Simulation summary

1. Ba2P7Br in P21/m: r2SCAN meta-GGA a 6.372 Å, unit-cell parameter b 6.918 Å, c 11.98 Å
2. D019 WCo3 in P63/mmc, Sr at the W position, 1-in-6 replacement: DFT (PBEsol) a 5.097 Å, c 4.093 Å, mean dopant-site bond length (CN = 12) 2.641 Å, relative change in mean atomic volume 3.262 %
3. beta-NaFeO2-type MgSiN2, Se at the N position (site 1 of 2), 1-in-16 replacement: HSE06 hybrid DFT a 5.316 Å, unit-cell parameter b 6.561 Å, c 5.112 Å, mean dopant-site bond length (CN = 2) 2.308 Å, relative change in mean atomic volume 5.407 %
4. Mg3HgS4 in P-43m: r2SCAN meta-GGA a 5.724 Å